Simulation summary

Q: What does DFT-PBEsol give for MnBaS3 (P6_3/mmc) (nonmagnetic calculation)?
A: The density of states within about 0.2 eV of the Fermi level is 1.013 states/eV per atom.

Task: estimate the DFT-PBEsol result for NiPtSi2 (Pmn2_1) (uniaxial strain ∥ [010]: +1%).
Answer: density of states within about 0.2 eV of the Fermi level 0.263 states/eV per atom, energy relative to the unstrained cell 0.774 meV/atom and uniaxial stress, positive in tension 1.809 GPa

Q: What does LDA+SOC give for TaZrSiGe (Pmm2) (at a pressure of 16 GPa)?
A: The density of states within about 0.2 eV of the Fermi level is 0.442 states/eV per atom.

Task: estimate the PBE+D3(BJ) result for MoBr3 (P6_3/mcm).
Answer: density of states within about 0.2 eV of the Fermi level 0.138 states/eV per atom, spin polarisation near the Fermi level 27.94 % and largest spin moment on one atom 1.761 μB

Task: estimate the DFT-r2SCAN result for NbWSSe3 (P3m1).
Answer: density of states within about 0.2 eV of the Fermi level 0.478 states/eV per atom

Q: What does DFT-PBEsol give for VTiGe2 (Pmmm) (at a pressure of 3 GPa)?
A: The density of states within about 0.2 eV of the Fermi level is 0.704 states/eV per atom.

Q: What does DFT-PBEsol give for TaReSe3Te (P3m1)?
A: The density of states within about 0.2 eV of the Fermi level is 0.839 states/eV per atom.

Task: estimate the DFT (LDA) result for Ag3Li (I4/mmm).
Answer: density of states within about 0.2 eV of the Fermi level 0.269 states/eV per atom and mean Fermi velocity 11.01 10⁵ m/s